1. GaN, beryllium interstitial complexed with boron replacing gallium (Be_{i}–B_{Ga}), charge 0, C1 but nearly Cs symmetry, local vibrational mode: the 7th highest of 13, mostly of atoms other than the defect's B and Be, in a phonon gap: r2SCAN meta-GGA (remark: its lab check passed, but had no case like this) harmonic wavenumber 506 cm-1
2. bixbyite In2O3, silicon replacing indium complexed with nitrogen replacing oxygen (Si_{In}–N_{O}), charge +4, C1 symmetry, local vibrational mode: the 3rd highest of 6 found about its light atoms: PBEsol at r2SCAN's lattice (remark: its lab check passed, but had no case like this; the defect has a further local mode, which wasn't calculated) harmonic wavenumber 846 cm-1
3. α-cristobalite SiO2(101) with 4.9 single silanols per nm², band of the O-H stretch of hydrogen-bonded OH bonded to Hf and Si (one mode per cell) at the reacting site before the step O-HfBr3* + H → O-HfBr2* + HBr (earlier: HfBr4 binds at O-H and loses Br as HBr), 1.6 nm² cell: DFT (PBEsol) (remark: such values missed their lab check in r2SCAN+rVV10) harmonic wavenumber 3237 cm-1
4. β-Si3N4(0001) surface terminated with 6.0 NH2 and 6.0 NH per nm², gain peak (mostly the C-H stretch of CH bonded to two C and Ru) in the infrared difference spectrum (after less before, reacting groups only, field normal to the surface, 20 cm-1 line width) of the step Ru(chd)(CO)3 → Ru(chd)(CO)2* + CO (chd = 1,3-cyclohexadiene), 1.5 nm² per periodic cell: r2SCAN+rVV10 (remark: such values missed their lab check in r2SCAN+rVV10; the product may have lower forms) harmonic wavenumber 3170 cm-1